{"compound": "Rh(CO)₄* → Rh(CO)₃* + CO* on Rh(111)", "method": "rev-vdW-DF2", "remark": "this method missed its lab check; a ligand is bound by another atom than usual; no saddle, as the path falls straight to the products", "energy of the proposed path's top above the adsorbed reactant [eV]": 0.02}
{"compound": "bond-breaking step that turns adsorbed AlH(CH₃)₂Cl into adsorbed AlH(CH₃)₂ plus chlorine adatom on Al/Co-terminated CoAl(110)", "method": "r²SCAN+rVV10//rev-vdW-DF2", "remark": "the same calculation in rev-vdW-DF2 missed its lab check; no saddle, as the path falls straight to the products; the slab's lower magnetic state isn't used; further bonds break past the saddle; the top lies below the separated reactants or products", "energy of the proposed path's top above the adsorbed reactant [eV]": -0.14}
{"compound": "Co(CO)(NO)* dissociation to Co(NO)* + CO* on CoSi₂(111)-Si", "method": "r²SCAN+rVV10//rev-vdW-DF2", "remark": "the same calculation in rev-vdW-DF2 missed its lab check; no saddle, as the path falls straight to the products", "energy of the proposed path's top above the adsorbed reactant [eV]": 0.73}
{"compound": "the reaction Cu(Me-amd)* → Cu* + Me-amd* on Al-terminated θ-CuAl2(001)", "system": "Me-amd: N,N'-dimethylacetamidinate", "method": "rev-vdW-DF2", "remark": "this method missed its lab check; no saddle, as the path falls straight to the products", "energy of the proposed path's top above the adsorbed reactant [eV]": 0.35, "energy of the proposed path's top relative to the gas-phase reactant [eV]": -4.07}
{"compound": "I-transfer step from adsorbed SiH₂I₂ to the Mo(111) surface, SiH₂I₂* → SiH₂I* + I*", "method": "r²SCAN+rVV10//rev-vdW-DF2", "remark": "the same calculation in rev-vdW-DF2 missed its lab check; it probably has a faster way to split; no saddle, as the path falls straight to the products; a reactant or product has no intact minimum; further bonds break past the saddle", "energy of the proposed path's top above the adsorbed reactant [eV]": 0.26, "energy of the proposed path's top relative to the gas-phase reactant [eV]": -1.11}
{"compound": "the reaction Mo(OH)Cl4* → MoCl4* + OH* on Si-terminated tetragonal MoSi2(112)", "method": "RPBE//rev-vdW-DF2", "remark": "no saddle was found on the path; further bonds break past the saddle", "energy of the proposed path's top above the adsorbed reactant [eV]": 0.00}
{"compound": "Ru(c-C(CH₂CH₃)CCHCHCH)* → Ru* + c-C(CH₂CH₃)CCHCHCH* on Ru(101̄5)", "method": "RPBE//rev-vdW-DF2", "remark": "no saddle, and the path may rise further", "energy of the proposed path's top above the adsorbed reactant [eV]": 0.53}
{"compound": "reaction TaCp(CO)3* → Ta(CO)3* + (Cp)* on Si-terminated TaSi2(10-12)", "method": "rev-vdW-DF2", "remark": "this method missed its lab check; the surface itself rearranges; the barrier may be far too high, as the path may not begin at the reactant's lowest pose; no saddle was found on the path", "energy of the proposed path's top above the adsorbed reactant [eV]": 1.61}